- La6MoO12 (R-3, no. 148), V_La defect: r2SCAN with HSE06 band edges (remark: further charges may be stable) ε(3+/2+) − E_v 0.74 eV, E_c − ε(3+/2+) 2.99 eV, ε(2+/0) − E_v 1.32 eV, E_c − ε(2+/0) 2.40 eV, ε(0/3-) − E_v 1.52 eV, E_c − ε(0/3-) 2.20 eV
- Al2Ba3F12 (Pnnm, no. 58), Al_i defect: HSE ε(0/-) − E_v 7.69 eV, E_c − ε(0/-) 1.53 eV, ε(-/3-) − E_v 8.00 eV, E_c − ε(-/3-) 1.22 eV
- zuktamrurite (iron diphosphide), N_P defect: r2SCAN with HSE06 band edges ε(+/0) − E_v 0.70 eV, E_c − ε(+/0) 0.87 eV
- ordered PbZr0.5Ti0.5O3 (R3m, no. 160), Tl_Pb defect, crystallographic site 3a located at 0, 0, 0: r2SCAN with HSE06 band edges ε(+/-) − E_v 0.90 eV, E_c − ε(+/-) 2.98 eV
- N6Sc5Y (C2/m, no. 12), V_N defect, Wyckoff position 4i (0.26, 0, 0.74): r2SCAN with HSE06 band edges (remark: further charges may be stable; Its formation energy is below zero at every Fermi level, so either the crystal takes up this defect in bulk, or a competing phase that would limit it isn't listed) ε(3+/2+) − E_v 0.12 eV, E_c − ε(3+/2+) 0.84 eV
- BaMg2P2 (P-3m1), C on P's site: r2SCAN+rVV10 with HSE06 band edges ε(+/0) − E_v 0.22 eV, E_c − ε(+/0) 1.57 eV, ε(0/-) − E_v 0.80 eV, E_c − ε(0/-) 0.99 eV
- olivine-type Ca2Se4Si, Si_Se defect, crystallographic site 8d, x/a = 0.17, y/b = 0.54, z/c = 0.26: HSE (remark: further charges may be stable) ε(4+/2+) − E_v 0.49 eV, E_c − ε(4+/2+) 2.96 eV, ε(2+/+) − E_v 1.08 eV, E_c − ε(2+/+) 2.38 eV, ε(+/0) − E_v 1.48 eV, E_c − ε(+/0) 1.98 eV
- Ba2LaO6Ta (C2/m, no. 12), V_Ba defect: HSE ε(0/2-) − E_v 0.98 eV, E_c − ε(0/2-) 4.11 eV